With r2SCAN, we obtain for sphalerite-type AlN with Mg and Si occupying 16.7% and 16.7% of the cation sublattice, respectively (0 GPa, Al₃₂Mg₈Si₈N₄₈ quasirandom supercell, single configuration) (remark: not checked against measurements) a unit-cell dimension a of 4.383 Å.